DFT (PBEsol) gives Cu randomly substituted for Ti in TiN (space group Fm-3m, #225) (Ti-site fraction 6%, overall site fraction 2.9/100) a typical distance from Cu to the nearest Cu of 4.34 Å, a typical distance from Cu to the nearest Ti of 2.84 Å, a typical distance from Cu to the nearest N of 2.08 Å, a typical distance from Ti to the nearest Ti of 2.94 Å, a typical distance from Ti to the nearest N of 2.08 Å and a typical distance from N to the nearest N of 2.93 Å.